Computed values

BaOsO3 in Pm-3m, at 16 GPa
functional: DFT-LDA
wavenumber of the lowest-lying optical phonon at the Brillouin zone centre (negative if imaginary): 146.4 cm-1

In2TeMoO8 in Cmmm
functional: r²SCAN
remark: doubtful
wavenumber of the lowest-lying optical phonon at the Brillouin zone centre (negative if imaginary): -251.6 cm-1

KNaMg2Si4O10F2 in C2/m, -4.5% uniaxial strain along [100], other dimensions held
functional: r²SCAN
wavenumber of the lowest-lying optical phonon at the Brillouin zone centre (negative if imaginary): 87.91 cm-1
orientationally averaged electronic relative permittivity εr,∞: 2.392
directionally averaged long-wavelength refractive index: 1.547

WGe2 in I4/mmm, -0.75% uniaxial strain along [100]
functional: PET-OMAD-S (machine-learned potential)
wavenumber of the lowest-lying optical phonon at the Brillouin zone centre (negative if imaginary): 168.9 cm-1

Ag2HgGeS3Te in #8, (001) biaxial strain, ε = +3%
functional: GGA-PBEsol
wavenumber of the lowest-lying optical phonon at the Brillouin zone centre (negative if imaginary): 20.10 cm-1

HfZrNb2Si2 in #107
functional: PET-MAD-S 1.6 (machine-learned potential)
wavenumber of the lowest-lying optical phonon at the Brillouin zone centre (negative if imaginary): 108.7 cm-1

YTiO in P4/nmm
functional: HSE
wavenumber of the lowest-lying optical phonon at the Brillouin zone centre (negative if imaginary): 104.3 cm-1

RbScTe2 in #166, -0.5% uniaxial strain parallel to [1-100]
functional: r²SCAN
wavenumber of the lowest-lying optical phonon at the Brillouin zone centre (negative if imaginary): 67.60 cm-1
orientationally averaged electronic relative permittivity εr,∞: 6.899
directionally averaged long-wavelength refractive index: 2.627

Ca3Ag2Si in #123
functional: MACE-MPA-0 (machine-learned potential)
wavenumber of the lowest-lying optical phonon at the Brillouin zone centre (negative if imaginary): 59.50 cm-1

strontium nitride hydride in #164, using the Ba2NH cell parameters
functional: vdW-DF2
wavenumber of the lowest-lying optical phonon at the Brillouin zone centre (negative if imaginary): -265.8 cm-1

Cr2Ta2C3 in #12
functional: HSE
wavenumber of the lowest-lying optical phonon at the Brillouin zone centre (negative if imaginary): 139.4 cm-1

CsKLuInCl6 in #146, using the CsKScInCl6 cell parameters
functional: r²SCAN
wavenumber of the lowest-lying optical phonon at the Brillouin zone centre (negative if imaginary): 40.03 cm-1
orientationally averaged electronic relative permittivity εr,∞: 3.016
directionally averaged long-wavelength refractive index: 1.737
Δn (ne − no): -0.028

L12 Pd3Sn in Pm-3m, +1.5% biaxial strain in the (111) plane
functional: DFT-LDA
wavenumber of the lowest-lying optical phonon at the Brillouin zone centre (negative if imaginary): 106.3 cm-1

KIrSe2 in #164
functional: SevenNet-l3i5 (machine-learned potential)
wavenumber of the lowest-lying optical phonon at the Brillouin zone centre (negative if imaginary): 80.80 cm-1

VPtGa in #216
functional: GGA-PBEsol
wavenumber of the lowest-lying optical phonon at the Brillouin zone centre (negative if imaginary): 205.4 cm-1
lattice thermal conductivity at 300 K, averaged over x, y and z: 24.51 W/mK
κl,avg (300 K, no isotope scattering): 24.84 W/mK

ZnBiO2I in I4mm
functional: r²SCAN+D4
wavenumber of the lowest-lying optical phonon at the Brillouin zone centre (negative if imaginary): 45.27 cm-1
orientationally averaged electronic relative permittivity εr,∞: 6.092
directionally averaged long-wavelength refractive index: 2.468
Δn (ne − no): -0.260

Cs2PdO2 in Cmc21
functional: r²SCAN
wavenumber of the lowest-lying optical phonon at the Brillouin zone centre (negative if imaginary): 16.70 cm-1

Cs2AsF5 in #107
functional: PET-MAD-S 1.6 (machine-learned potential)
wavenumber of the lowest-lying optical phonon at the Brillouin zone centre (negative if imaginary): 53.00 cm-1

LiBaBi in #187
functional: rev-vdW-DF2
wavenumber of the lowest-lying optical phonon at the Brillouin zone centre (negative if imaginary): 65.20 cm-1

BiSbTe3 in #10, at 1.5 GPa
functional: optB88-vdW
wavenumber of the lowest-lying optical phonon at the Brillouin zone centre (negative if imaginary): 34.64 cm-1

IrPS in #198, uniaxial ε_[001] = +3.6%, ε⊥ = 0
functional: SevenNet-0 (machine-learned potential)
wavenumber of the lowest-lying optical phonon at the Brillouin zone centre (negative if imaginary): 74.71 cm-1

Ti4RuCu3 in #99
functional: GGA-PBEsol
wavenumber of the lowest-lying optical phonon at the Brillouin zone centre (negative if imaginary): 61.09 cm-1

orthorhombic palladium monosilicide, (100) biaxial strain, ε = -1.2%
functional: PET-OMat-S (machine-learned potential)
wavenumber of the lowest-lying optical phonon at the Brillouin zone centre (negative if imaginary): 82.11 cm-1

BaTa2S6 in #162
functional: GGA-PBEsol
wavenumber of the lowest-lying optical phonon at the Brillouin zone centre (negative if imaginary): -54.87 cm-1
orientationally averaged electronic relative permittivity εr,∞: 8.911
directionally averaged long-wavelength refractive index: 2.985

InAl2B2N5 in Imm2, +1.5% uniaxial strain along [001]
functional: r²SCAN
wavenumber of the lowest-lying optical phonon at the Brillouin zone centre (negative if imaginary): 132.0 cm-1

SrSbNO2 in Ima2
functional: GGA-PBEsol
wavenumber of the lowest-lying optical phonon at the Brillouin zone centre (negative if imaginary): -64.92 cm-1

Cs2MgCdAs2 in #115
functional: BEEF-vdW
wavenumber of the lowest-lying optical phonon at the Brillouin zone centre (negative if imaginary): 51.60 cm-1

AgMg2GaO4 in #121, shear strain of +2.25% between the [001] and [100] directions
functional: PET-OMAD-S (machine-learned potential)
wavenumber of the lowest-lying optical phonon at the Brillouin zone centre (negative if imaginary): 80.64 cm-1

SiSn in #160
functional: r²SCAN
wavenumber of the lowest-lying optical phonon at the Brillouin zone centre (negative if imaginary): 33.56 cm-1
lattice thermal conductivity at 300 K, averaged over x, y and z: 61.59 W/mK
lattice contribution to the thermal conductivity normal to the c axis at 300 K: 66.30 W/mK
κL,c(300 K): 52.16 W/mK
κl,avg (300 K, no isotope scattering): 77.38 W/mK

Ga2AlP2As in P-3m1, at 3 GPa
functional: MACE-MPA-0 (machine-learned potential)
wavenumber of the lowest-lying optical phonon at the Brillouin zone centre (negative if imaginary): 95.26 cm-1

monoclinic wolframite-type copper tungstate, (010) biaxial strain, ε = +1%
functional: r²SCAN
remark: not the ground state
wavenumber of the lowest-lying optical phonon at the Brillouin zone centre (negative if imaginary): 91.60 cm-1

SiSSe in #12
functional: SevenNet-0+D3(BJ) (machine-learned potential)
wavenumber of the lowest-lying optical phonon at the Brillouin zone centre (negative if imaginary): 64.39 cm-1